DFT results

Formula	Case	Theory	Si-Si distance (bond that the reaction breaks) [Å]	Si-Si Mayer bond order (bond that the reaction breaks)	Mo-Si distance (shorter bond that the reaction forms) [Å]	Mo-Si Mayer bond order (shorter bond that the reaction forms)	Mo-Si distance (longer bond that the reaction forms) [Å]	Mo-Si Mayer bond order (longer bond that the reaction forms)
entrance-channel complex of the gas-phase MoI₄ + Si₂H₆ → Mo(SiH₃)₂I₄ oxidative addition	triplet	ωB97X-D3(BJ)	2.33	0.94	4.42	0.00	4.88	0.00